At the r2SCAN+rVV10 level, anatase TiO2 with 1 Sc for Ti and 1 interstitial Li in 8 formula units (lowest arrangement found, stress-free, space group P1) (remark: not checked against measurements; functionals give different space groups) shows an effective number of neighbours coordinating scandium of 5.9, a largest scandium shift from the ideal position of 0.03 Å, a largest oxygen shift from the ideal position of 0.21 Å, a mean distance between lithium and its coordinating neighbours of 1.958 Å, a length of the shortest bond to any lithium atom of 1.920 Å and an effective number of neighbours coordinating lithium of 4.7.
At the a collision-limit estimate on CCSD(T)//PBE0-D3(BJ) level, the gas-phase reaction BiMe2 → BiMe + Me (remark: not checked against measurements) shows a maximum possible log10 k∞ at 200 °C, k∞ in s⁻¹ of -1.0, a maximum possible log10 k∞ at 300 °C, k∞ in s⁻¹ of 2.1 and a maximum possible log10 k∞ at 400 °C, k∞ in s⁻¹ of 4.4.
At the LAK on r2SCAN geometries level, a Ga atom (bonded to 4 O; 3.44 Å from the defect) at interstitial H (charge -1; as a hydroxyl; nearest metals Zn at 2.4 Å, Zn at 2.4 Å, Ga at 3.1 Å, In at 3.4 Å and Ga at 3.4 Å) in amorphous In-Ga-Zn oxide (In:Ga:Zn = 1:1:4) (remark: such values missed their lab check; a learned potential made the glass; metals trap two of the electrons, and in HSE06 such forms are almost never as stable as charge +1) shows a C_Q(⁷¹Ga) of 25.7 MHz.
At the r2SCAN with a full core hole level, a hydroxyl's O at interstitial H (charge +1) in a-InGaZnO (In:Ga:Zn = 1:2:1) (remark: such values missed their lab check; a learned potential made the glass; some sites include a lasting rearrangement of the glass) shows a site-averaged oxygen K-edge X-ray absorption centroid shift (15 sites, each referenced to the same atom without the defect) of 0.84 eV, a first-moment (centroid) shift ΔE of the O K-edge absorption versus the same atom in the defect-free host, lowest of 15 sites of 0.42 eV, a defect-induced shift of the O K-edge XAS centroid for the same atom (highest of 15 sites) of 1.59 eV and an O K-edge NEXAFS centroid shift scatter (1σ, N = 15 sites) of 0.28 eV.
According to HSE06 + Boltzmann transport with a constant mean free path, Sc₄Ir₇Ge₆ (space group Im-3m) (r2SCAN lattice parameters and atomic positions) (remark: not checked against measurements) has a transverse ordinary magnetoresistance Δρ/ρ0 (three-axis mean, B × mean free path = 100 T·nm) of 0.39 %, a transverse ordinary magnetoresistance Δρ/ρ0 (three-axis mean, B × mean free path = 1000 T·nm) of 20 %, a longitudinal orbital magnetoresistance Δρ/ρ at Bℓ = 100 T nm, averaged over three axes of 0.32 % and a longitudinal orbital magnetoresistance Δρ/ρ at Bℓ = 1000 T nm, averaged over three axes of 12 %.
According to ωB97M-V//ωB97X-D3(BJ), TiCl₄(NH₃)⁺ → TiCl₄⁺ + NH₃ (gas phase) (remark: not checked against measurements) has a dissociation energy at 0 K of 2.11 eV.
At the DFT (r2SCAN) level, an O vacancy in amorphous In-Ga oxide (In:Ga = 1:5) (180-atom sample no. 6, Fermi level at the conduction band minimum, against ½O2) (remark: a learned potential made the glass; not checked against measurements; corrected for the glass's own relaxation) shows a ΔEf(min) + ΔEm(long-range) for charge state +2 of 4.40 eV.
According to ωB97X-D3(BJ), the gas-phase pre-insertion complex of InF₃ and SiCl₂ leading to In(SiCl₂F)F₂ (spin-zero state) has a relative entropy at 298 K and 1 bar (vs. separated reactants) of -152.3 J/(mol K), a d(In–Cl) of the additional bond between the reactants of 2.38 Å, a MBO of the extra In–Cl bond between the two reactants of 0.70 and a sum of Hirshfeld atomic charges Σq over the fragment from reactant 1 of -0.05 e.
At the r2SCAN on PBEsol geometries level, non-crystalline Ru₂₀Al₈₀ (quenched from the melt) (remark: a learned potential made the glass) shows an approximate Ru share of the PDOS at EF of 71 % and an approximate Al share of the PDOS at EF of 29 %.
According to DFT (r2SCAN), 3C-SiC (F-43m) with As on 3.7% of the C sites (1.8×10²¹ cm⁻³) (periodic array of neutral dopants, at the undoped r2SCAN lattice) (remark: the same calculation in HSE06 missed its lab check) has a relative shift in the optical (conductivity) effective mass caused by the spin–orbit interaction (undoped host, rigid-band model, matched electron concentration) of 0.0 %.
According to r2SCAN-D4//PBE0-D3(BJ), the gas-phase reaction Ta(NtBu)(OiPr)3 → Ta(NtBu)H(OiPr)2 + Me2CO (remark: not checked against measurements) has a reaction enthalpy change, ΔH_rxn (298 K) of 200.4 kJ/mol.
According to PBE0-D3(BJ)//ωB97X-D3(BJ), the gas-phase dissociative electron attachment e⁻ + BMe2(NHMe) → BMe(NHMe)⁻ + CH3 (remark: not checked against measurements) has a thermodynamic threshold energy at 0 K of 4.31 eV.
According to CCSD(T)//ωB97X-D3(BJ), the reaction ZnH(g) → Zn(g) + H(g) (remark: not checked against measurements) has a bond dissociation energy at 0 K of 0.84 eV.
According to r2SCAN-D4//ωB97X-D3(BJ), the gas-phase ligand-exchange reaction Rh(CH₂CHCH₂)₃ + AlH₃ → RhH(CH₂CHCH₂)₂ + AlH₂(CH₂CHCH₂) (remark: not checked against measurements) has an enthalpy change from reactants to products at 298 K of -7.9 kJ/mol.
At the r2SCAN+rVV10 level, the band of the bend of OH bonded to two Hf (mixed with the Hf-O stretch of OH bonded to two Hf; the 4th highest in wavenumber of 5 such; one mode per cell) at the reacting site after the step O-H* + HfCl4 → O-HfCl3* + HCl on hydroxylated m-HfO₂(-111) with 2.3 terminal and 2.3 bridging OH groups per nm² (1.3 nm² surface cell) (remark: the product may have lower forms; less sure, as it couples to atoms that were held) shows a participation of the named motion in the band of 51 %.
According to PBE0-D3(BJ) on r2SCAN+rVV10 geometries, the reaction Si-O + H2O → Si-OH + H-O of one molecule with one Si-O bond in glassy Al₂SiO₅ (one 1.61 Å bond screened for low product energy, nearest neighbours 4 O for the attacked Si and 1 Si plus 1 Al for the leaving O, whose bond angle is 113°) (remark: a learned potential made the glass) has a theoretical Γ-point band gap of the cell before the molecule is introduced of 6.62 eV, a theoretical supercell band gap at Γ with the unreacted molecule nearby of 6.63 eV and a theoretical cell bandgap at the Γ point after the reaction of 6.67 eV.